Calculated properties

rev-vdW-DF2 gives the reaction RhCl* → Rh* + Cl* on Rh(100) (remark: this method missed its lab check) a forward barrier Ea,fwd, referenced to the adsorbed reactant of 0.17 eV.